Simulation summary

- tetragonal HfO2, (100)-oriented surface, t_film = 7.2 Å: MACE-MPA-0 (machine-learned potential) surface energy 0.97 J/m²